Formula  Space group  Case  Theory  Valence band maximum below the vacuum level [eV]
(11$\bar{2}$0) trigonal Cd1 Hg1 S1 Se1 surface  P3m1, No. 156  10.6 Å thick  DFT-LDA  5.7